An isolated sheet of PdSnSe3 [P21/m] (1 layer thick) was studied in HSE12s, where its work function equals 5.29 eV.